formula & case & method & remark & ¹¹⁵In quadrupolar coupling constant C_Q [MHz] \\
\hline
low-density amorphous structure of InGaZnO4 at 5.53 grams per cubic centimetre & In atom (bonded to 4 O; 3.80 Å from the defect) at interstitial H (charge +1; as a hydroxyl; nearest metals Ga at 2.4 Å, Ga at 2.5 Å, In at 2.7 Å, Ga at 2.8 Å and In at 3.5 Å) & LAK on r2SCAN geometries & such values missed their lab check, which had only other elements; a learned potential made the glass & 137 \\